Calculated properties

* alpha-alumina, pair made of N at the O position and the O vacancy, charge 0, spin 1/2, about C1 symmetry, nucleus: Al with 5 O at 1.84 to 1.94 Å, 3.39 Å from the atom with the most spin: DFT-HSE06 (remark: the isotropic part lacks core polarization) isotropic ²⁷Al hyperfine coupling a 181 MHz, axial ²⁷Al hyperfine coupling b (A∥ = a + 2b) 14.1 MHz
* aluminum nitride, native N interstitial, charge +1, spin 1, about Cs symmetry, nucleus: Al with 4 N at 1.90 to 1.91 Å, 2.77 Å from the atom with the most spin: PBEsol on HSE06 geometries (remark: the isotropic part lacks core polarization) isotropic ²⁷Al hyperfine coupling a -1.31 MHz, axial ²⁷Al hyperfine coupling b (A∥ = a + 2b) 0.57 MHz